formula; symmetry; case; theory; energy relative to the ordered P-43m structure [meV/atom]
ordered Al0.75In0.25N; Amm2; ordered variant in Imm2; GGA-PBE; 22.43
silver niobium selenide Ag3NbSe4; P-42m; -; GGA-PBEsol; 92.02
ordered AlSb0.75P0.25; Amm2; ordered variant in Ima2; SevenNet-0 (machine-learned potential); 3.464